First-principles data

compound	space group	case	method	remark	result
EuMnSbF	Pmmn	at 4.5 GPa	DFT (PBEsol)	without LO-TO splitting	ω_max(Γ) 291 cm^-1
Sc2NiAl8 intermetallic	P4/mmm	-	MACE-MPA-0 (machine-learned potential)	-	bulk elastic modulus 102 GPa